Calculated properties

Task: estimate the a mean-field microkinetic model on RPBE//rev-vdW-DF2 (worse than guessing on published processes) result for thermal ALD of molybdenum films on Mo(110) from Mo(CH<sub>2</sub>CHCH<sub>2</sub>)<sub>4</sub>, with HCHO as the second reactant (doses: 10 Pa for 2 s then 100 Pa for 10 s, with 5 s purges) (remark: this model missed its lab check; the precursor already loosens a ligand as it lands; the model has no sink for the precursor's carbon, so any that stays limits growth; saturation is unsure, as dense layers rebuild the surface; no growth of Mo, with solid C favoured; that may be false, as this functional puts deposition too far uphill).
Answer: net growth per cycle of molybdenum at a deposition temperature of 100 °C 0.00 atoms/nm², net growth per cycle of molybdenum at a deposition temperature of 200 °C 0.00 atoms/nm², net growth per cycle of molybdenum at a deposition temperature of 300 °C 0.00 atoms/nm² and net growth per cycle of molybdenum at a deposition temperature of 400 °C 0.00 atoms/nm²